Computed values

## trigonal PtTiNb2S8 in No. 156, Pt_S× defect (site 5 of 8), 36-atom simulation cell, with respect to the elemental phases
r2SCAN+D3(BJ)-ATM+SOC results
remark: doubtful: it includes the strain energy of another functional's geometry
defect formation energy: 2.45 eV

## K4Ta3BiO12 in Im-3m, neutral Ne interstitial, 40-atom cell, from the pure elements
AM05 results
remark: doubtful: it includes the strain energy of another functional's geometry
defect formation energy: 3.19 eV